Computed values

crystal	space group	system	method	remark	result
amorphous GaZnO_x (Ga/Zn = 1/5)	-	Zn atom (bonded to 4 O; 3.45 Å from the defect) at an O vacancy holding one H (charge +1; as H on metal; the missing O was bonded to 4 Zn; nearest metals Zn at 1.6 Å, Zn at 2.0 Å, Zn at 2.1 Å, Zn at 2.9 Å and Zn at 3.5 Å)	DFT-r2SCAN	such values missed their lab check; a learned potential made the glass	nuclear quadrupole coupling constant C_Q of ⁶⁷Zn 13.1 MHz; η<sub>Q</sub> 0.32
Ti(CH3)Cp2 adsorbed on Si-terminated TiSi(210) (axes b < c < a)	-	-	rev-vdW-DF2	-	net charge of the adsorbed species by Bader analysis 0.10 e; work function change upon adsorption at one adsorbate per 1.95 nm² -0.78 eV; largest harmonic frequency of the adsorbed species 3158 cm-1
amorphous InGaO_x (In/Ga = 1/2)	-	O atom (bonded to 1 In and 2 Ga; 3.98 Å from the defect) at interstitial H (charge -1; as a hydroxyl; nearest metals Ga at 2.4 Å, In at 2.6 Å, Ga at 2.7 Å, Ga at 2.8 Å and Ga at 3.1 Å)	HSE06 on r²SCAN geometries	such values missed their lab check; a learned potential made the glass; metals trap two of the electrons, and in HSE06 such forms are almost never as stable as charge +1; includes a lasting rearrangement of the glass	C_Q (e²qQ/h) of ¹⁷O 5.18 MHz
amorphous InGaZnO4 (cooled at 3 K/ps)	-	Ga atom (bonded to 4 O; 3.83 Å from the defect) at an O vacancy with one H 2.9 Å away (charge -1; as H on metal; the missing O was bonded to 3 In; the metals nearest to the vacant site are In at 1.9 Å, In at 1.9 Å, In at 2.0 Å, Zn at 2.9 Å and Ga at 3.5 Å)	DFT-r2SCAN	not checked against measurements; a learned potential made the glass; metals trap two of the electrons, and in HSE06 such forms are almost never as stable as charge +1; includes a lasting rearrangement of the glass; without the cell's charged background, about 0.2 eV higher per unit of positive charge; with the core hole its sign may differ	Ga 1s binding energy shift in the initial-state approximation, relative to the Ga mean in the pristine film -0.17 eV; change in the atom's initial-state Ga 1s binding energy on introducing the defect 0.02 eV
4H-SiC	-	substitutional phosphorus on the carbon site complexed with substitutional vanadium on the silicon site, 4H polytype, charge 0, spin 1, on the quasi-cubic site of C and the quasi-cubic site of Si, about C3v symmetry, nucleus: Si with 4 C at 1.84 to 1.90 Å, 3.17 Å from the atom with the most spin, mean of 6 alike	PBEsol on HSE06 geometries	-	Voronoi spin population of the atom 0.009 electrons
Si-site Al substitution at the coincidence interface joining tetragonal MoSi<sub>2</sub>(110) to O-terminated α-quartz-type SiO<sub>2</sub>(0001)	-	substituting on the most compressed Si site, one solute atom per 1.59 nm², matched at 9:7 surface cells, rotated by 19°, SiO2 strained by 4.4% and 4%	DFT-r2SCAN	not checked against measurements; an idealized interface, with no sites tried inside the SiO2; the partner has distorted	segregation energy E<sub>seg</sub> (zero: solute substituting in bulk MoSi<sub>2</sub>, negative: bound) -0.37 eV
zinc-blende AlAs	F-43m	C on As's site, charge -1, Td symmetry, local vibrational mode: the 3rd highest of 4, mostly of atoms other than the defect's C, degenerate, in a phonon gap	HSE06 at r²SCAN's lattice	its lab check passed, but had no case like this	ω<sub>harm</sub> (64-site cell, 1 k-point) 290 cm-1
anatase TiO2	I41/amd	Co on Ti's site, net spin 1 μB at charge 0 and 2 μB at charge -1, in a metastable form at charge -1	DD-r²SCAN	the same atoms are lower as another defect; a lower electronic state was found; such barriers missed their lab check, and real ones can be far lower	classical electron trapping barrier from configuration-coordinate potential energy curves, defect charge 0 before capture 0.48 eV; Marcus electron-capture barrier, q = 0 0.53 eV
aluminum nitride (AlN)	-	As<sub>Al</sub> defect, charge -1, 1 unpaired electron, no free-carrier scattering, 1e20 defects/cm³	HSE06 (partly with r²SCAN force constants) + T-matrix and Boltzmann transport	the same calculation in r2SCAN missed its lab check on dopants that give free carriers; the defect's scattering is probably a little low; leaves out scattering by the defect's spin or reorientation; from a small supercell, whose images affect the defect strongly	average phonon-defect scattering rate at 2 THz due to force-constant changes only 1.7 ns⁻¹; average phonon-defect scattering rate at 3 THz due to force-constant changes only 17 ns⁻¹; average phonon-defect scattering rate at 4 THz due to force-constant changes only 160 ns⁻¹; average phonon-defect scattering rate at 6 THz due to force-constant changes only 140 ns⁻¹; average phonon-defect scattering rate at 8 THz due to force-constant changes only 140 ns⁻¹; average phonon-defect scattering rate at 12 THz due to force-constant changes only 140 ns⁻¹
gaseous PdH(hfac)	-	name: (hexafluoroacetylacetonato)hydridopalladium	PBE0-D3(BJ)//ωB97X-D3(BJ)	not checked against measurements	vertical ionization potential 9.57 eV; IP_ad (cation rearranges during geometry optimization) 7.51 eV; EA_vert 2.09 eV; adiabatic electron affinity 2.53 eV; anion VDE 3.17 eV
hydroxylated alpha-Al<sub>2</sub>O<sub>3</sub> (0001) surface with 15.3 bridging OH groups per square nanometre	-	reaction O-H* + Mn(EtCp)2 → O-Mn(EtCp)* + EtCpH (first ligand exchange), 1.37 nm² cell	RPBE//r²SCAN+rVV10	r2SCAN+rVV10 missed its lab check on barriers; crowded by its periodic images; the gas's spin state is unsure	apparent activation energy (TS relative to the separated reactants) 1.77 eV
α-cristobalite SiO2(101) with 4.9 Si-H per nm²	-	etch step (*O)3SiH + HF(g) + H2O(g) → (*O)2SiHF + *OH + H2O(g) (HF breaking the Si-O back bond, with H2O as the proton's relay), 1.63 nm² cell	RPBE//r²SCAN+rVV10	not checked against measurements; a better way to the gas may need less	desorption energy of the gas-phase product 0.14 eV
amorphous GaZnO_x (Ga/Zn = 2/1)	-	O atom (bonded to 2 Ga and 1 Zn at 1.83 to 1.97 Å) (the lower in coupling of 2 such), defect-free, quenched sample 4	HSE06 on r²SCAN geometries	such values missed their lab check; a learned potential made the glass	C_Q (e²qQ/h) of ¹⁷O 4.85 MHz
anosovite-type Ta<sub>3</sub>N<sub>5</sub>	-	Fe<sub>i</sub> defect	DFT-HSE06	a lower state may be missing; less sure for a partly filled d or f shell; a charge may not be stable; this method missed its lab check	transition level (4+/3+) above E<sub>v</sub> 0.24 eV; transition level (4+/3+) below E<sub>c</sub> 2.03 eV
Si-O bond breaking by H2O, with assistance from H<sub>3</sub>PO<sub>4</sub>, in the water-solvated Si(OH)<sub>2</sub>F-OSiH<sub>3</sub> cluster model of SiO<sub>2</sub>	-	3 further explicit waters, etchant at 1 mol/L, associative path	ωB97M-V/C-PCM//B3LYP-D4	this method missed its lab check	Gibbs free energy of the reactant complex relative to the separated reactants at 25 °C 18.4 kJ mol⁻¹
zircon-type ZrSiO<sub>4</sub>	-	C<sub>Zr</sub> defect	DFT-HSE06	-	nearest-neighbour C–O distance, charge state 0 1.28 Å; distance of the C atom from the lattice site, charge 0 1.47 Å; nearest-neighbour C–O distance, charge state -1 1.37 Å; distance of the C atom from the lattice site, charge -1 1.17 Å; nearest-neighbour C–O distance, charge state -2 1.21 Å; distance of the C atom from the lattice site, charge -2 0.82 Å
Ti2AlC	P63/mmc	Zr migration by the vacancy mechanism, on Al's site, paired with a vacancy of Al	DFT-r2SCAN	not checked against measurements; an upper bound; activation energies built on it missed their lab check	in-plane migration barrier, (001) plane 0.88 eV; E<sub>saddle</sub>,max (solute hops) − E<sub>min</sub> (solute–vacancy pair) 0.54 eV
tetragonal (P42/nmc) Hf0.5Zr0.5O2 with Mg on 6.25% of the cation sites and compensating vacancies on 3.12% of the O sites	-	clamped to the polar phase's (111) plane at -2% biaxial strain, in its own lowest orientation, one quasi-random Hf15Zr15Mg2O62 cell	r²SCAN+rVV10	not checked against measurements; the tetragonal cell is distorted, and is tetragonal only on average	smallest pseudocubic lattice constant 5.064 Å; intermediate-length cell edge in the pseudocubic setting 5.087 Å; length of the longest pseudocubic cell edge 5.155 Å
diffusion of the B interstitial or interstitialcy along the Σ3 (111)[1-10] symmetric tilt grain boundary in diamond-cubic Si	-	charge 0	DFT-r2SCAN	not checked against measurements; a filled level lies in the conduction band, so the defect's own charge may not be the cell's	E<sub>seg</sub> vs. the same defect in bulk Si (negative = bound) -0.25 eV
Mo	Im-3m	Mn_Mo + N_i defect complex, 108-site supercell	PBEsol on rescaled r²SCAN geometries	not checked against measurements; the functionals find different magnetic states; the interaction reaches far, so further shells and periodic images may matter	binding energy E<sub>b</sub> in the most energetically favorable arrangement identified (positive values indicate attraction) 0.978 eV
a Si vacancy near the interface of SiO2 on the polar faces of 4H-SiC (model 3)	-	3.2 Å into the 4H-SiC from interface 1, the Si face, (0001), of 4H-SiC against SiO2, at a site bonded to 4 C	TASK	one site in one model; the defect moves or rebonds away from this site; the same calculation in HSE06 missed its lab check	+2/+1 trap level above the valence band edge of 4H-SiC 0.84 eV
Co(tmeda)Cl<sub>2</sub>(ads) + B(ads) → Co(tmeda)Cl(ads) + BCl(ads) on Co(0001)	-	tmeda: tetramethylethylenediamine	harmonic transition-state theory on rev-vdW-DF2	this method missed its lab check on barriers; a bond is so stretched that an adsorbate may be little more than its pieces; the path may not begin at the reactant's pose; only an estimate, as no saddle converged; further bonds break past the saddle	log10(k<sub>f</sub>/s⁻¹) at 200 °C, per site at unit coverages 2.8; log10(k<sub>f</sub>/s⁻¹) at 300 °C, per site at unit coverages 4.6; log10(k<sub>f</sub>/s⁻¹) at 400 °C, per site at unit coverages 5.9
hydroxylated m-HfO<sub>2</sub>(001) at a bridging OH coverage of 7.6 nm⁻²	-	surface Hf atom (bonded to 6 O, and to O of the adsorbate; 1.1 Å below the adsorbate-free surface's top heavy atom) beside intact adsorbed HCOOH, coverage 0.95 per nm²	HSE06 ΔSCF on r²SCAN+rVV10 geometries	its lab check passed, but had no case like this; its calibration, in a metal, may not carry over; at best metastable, as a reacted form is lower; less sure for a transition metal in a compound	binding energy E<sub>b</sub> of the hafnium 4f7/2 level with respect to the vacuum level of the surface without adsorbates (calibrated to one measured line) 21.49 eV
clean Pt(111) surface	-	O atom (bonded to 3 Pt of the surface) of the adsorbed product of the step OH* → O* + H* (earlier: OH is adsorbed alone), coverage 0.94 per nm²	r²SCAN ΔSCF on r²SCAN+rVV10 geometries	not checked against measurements; the program warned about the relaxation's electronic state; the product may have lower forms	XPS chemical shift of O 1s vs. O bonded to 2 H in H<sub>2</sub>O(g) (adsorbate-free surface work function added) -4.22 eV; O 1s binding-energy shift excluding final-state relaxation, with the pre-adsorption surface work function added (reference: O bonded to 2 H in gas-phase H<sub>2</sub>O) 2.64 eV; final-state (FS) term of the O 1s CLS (ref. O bound to 2 H in H<sub>2</sub>O gas, adsorbate-free surface WF added) -6.86 eV
the gas-phase protolysis RhCl(PF3)2 + HN(CH3)2 → Rh(N(CH3)2)(PF3)2 + HCl	-	-	PBE0-D3(BJ)//ωB97X-D3(BJ)	the same calculation in ωB97M-V missed its lab check on transition metals' reaction enthalpies	H(products) − H(reactants) at 298 K 62.9 kJ mol⁻¹
ordered Mg<sub>0.75</sub>Cd<sub>0.25</sub>Te	P-43m	Zn<sub>Cd</sub> defect, an ordered alloy	DFT-HSE06	-	single stable charge state of the dopant 0.00 e
gas-phase SiH<sub>2</sub>Cl<sub>2</sub> activation by IrCl(CO)<sub>3</sub> through oxidative addition to yield Ir(SiH<sub>2</sub>Cl)Cl<sub>2</sub>(CO)<sub>3</sub>	-	-	CCSD(T)//ωB97X-D3(BJ)	the same calculation in ωB97M-V missed its lab check on transition metals' reaction enthalpies	H(products) − H(reactants) at 298 K 14.3 kJ mol⁻¹
NH<sub>2</sub>/H-terminated GaN(10-10) (one NH<sub>2</sub> on each surface Ga, one H on each surface N)	-	band of the wag of NH2 bonded to Ga (2 modes per cell) at the reacting site before the step N-H* + SiMe3(NMe2) → N-SiMe3* + HNMe2, 1.0 nm² cell	r²SCAN+rVV10	-	intensity-weighted mean harmonic frequency 701 cm-1; harmonic vibrational frequency upon H-to-D isotopic substitution 521 cm-1
Al3Sc	Pm-3m	randomly placed Ar atoms on Sc sites, 5.8 per 100 lattice sites, or 23% of the Sc sites	DFT-PBEsol	many defects may have changed form on relaxing	volumetric mass density 2.92 g cm⁻³; volume dilatation referred to a perfect lattice of as many sites (uncertain by no less than 0.5 percentage points) 4.7 %
clean Si<sub>0.25</sub>Ge<sub>0.75</sub>(001) with the 2×1 reconstruction	-	band of the bend of SiH bonded to two Ge and Si (2 modes per cell) at the reacting site after the step PH3(g) → PH2* + H* (at the two atoms of one dimer (bare Si and bare Si)), 2.5 nm² cell	r²SCAN+rVV10	the product may have lower forms	intensity-weighted mean harmonic frequency 610 cm-1; harmonic vibrational frequency upon H-to-D isotopic substitution 454 cm-1
Pca2₁ Hf<sub>0.5</sub>Zr<sub>0.5</sub>O<sub>2</sub> with Ba on 6.25% and Nb on 12.5% of the cation sites	-	stress-free, one quasi-random Hf13Zr13Nb4Ba2O64 cell	DFT-HSE06	-	average clamped static dielectric constant 28.3; static dielectric constant along the long a axis at fixed strain 23.8; static dielectric tensor component ε<sub>22</sub> at constant strain 31.6; ε<sub>cc</sub>(0) at fixed strain, c being the polar axis 29.4
anatase TiO<sub>2</sub>:In (2 In replacing Ti, 1 O vacancy, 16-formula-unit cell)	-	lowest arrangement found, stress-free	HSE06 on r²SCAN+rVV10 geometries	the same calculation in r2SCAN+rVV10 missed its lab check; the rutile cell can't hold a distortion that may lower it; these methods wrongly put other TiO2 phases below rutile	E<sub>rel</sub> (rutile reference) -58.3 meV per formula unit